First-principles data

compound & symmetry & system & method & remark & formation enthalpy [eV] \\
\hline
HfZr$_{2}$ & P6/mmm, hexagonal & neutral Zr monovacancy, 36-atom simulation cell, Zr-rich chemical potentials & r²SCAN+SOC & doubtful: it includes the strain energy of another functional's geometry & 2.15 \\